Computed values

BiAsO3 (#14)
functional: r2SCAN+rVV10
RMS atomic displacement (Bi, a axis, 298 K): 0.097 Å
root-mean-square displacement of bismuth atoms along b at 298 K: 0.104 Å
u_rms,∥c(Bi, 298 K): 0.092 Å
RMS atomic displacement (As, a axis, 298 K): 0.089 Å
root-mean-square displacement of arsenic atoms along b at 298 K: 0.094 Å
u_rms,∥c(As, 298 K): 0.082 Å